DFT results

DD-RSH-CAM run on bixbyite O3Sc2, cerium-for-scandium substitution (Ce_Sc), on the 8a site with 6 O neighbours at a mean 2.12 Å finished: d_min(Ce–O), q = +1 = 2.20 Å, off-center distance of the Ce dopant, charge state +1 = 0.00 Å, d_min(Ce–O), q = 0 = 2.32 Å, off-center distance of the Ce dopant, charge state 0 = 0.00 Å